- trigonal MgAs2O6 [P-31m, trigonal]: LDA CBM effective mass 0.33 m0
- monoclinic Bi2Lu5LaO6 [Cm, monoclinic]: PBEsol (remark: doubtful: the cell and its end members may not have kept one structure) ΔH_mix relative to La3BiO3 (C2/m) and Lu3BiO3 (C2/m) 21.42 meV atom⁻¹
- trigonal Pt2Hf3 [P-3m1, trigonal]: rSCAN heat of formation -0.80 eV atom⁻¹
- Be3Hg2ZnS6 [P3m1]: LDA heat of formation -0.71 eV atom⁻¹
- orthorhombic Cu2Ti3AgPt4 [Pmmm, orthorhombic]: EAM (force field) Voigt–Reuss–Hill shear modulus 45.81 GPa, modulus of elasticity (Hill average) 125.5 GPa, highest zone-center phonon frequency of the computed cell 260.1 1/cm, Poisson's ratio (Voigt–Reuss–Hill average) 0.370, polycrystalline longitudinal elastic wave velocity vl 4.173 km/s, polycrystalline transverse sound velocity 1.897 km/s
- rhombohedral MgAsSe3 [R-3, rhombohedral]: HSE06+D3 volume 25.3 Å³ per atom
- cubic MgBa2SbO6 [Fm-3m, cubic]: HSE06 (remark: doubtful: it includes the strain energy of another functional's geometry) heat of formation -2.19 eV atom⁻¹
- tetragonal MgScY2 [P4mm, tetragonal]: LDA volume 25.7 Å³ per atom
- Ga3AlBP5 [R3m]: PET-MAD-S 1.6 (machine-learned potential) (remark: without LO-TO splitting) highest phonon wavenumber at q = 0 (without LO–TO splitting) 703 1/cm
- hexagonal Ru2W [P6_3/mmc, hexagonal]: PBEsol e-ph resistivity at 300 K (I ∥ ab) 15.12 μΩ·cm, ρph(300 K) along c 19.46 μΩ·cm, electron-phonon coupling constant λ 0.661, mean free path of electrons at 300 K 4.477 nm
- orthorhombic Al2GaP3 [Imm2, orthorhombic], uniaxial ε_[100] = +2%, ε⊥ = 0: PBEsol static relative permittivity 11.4
- In3AlN3As [Cm]: r2SCAN (remark: without LO-TO splitting) highest phonon wavenumber at q = 0 (without LO–TO splitting) 649 1/cm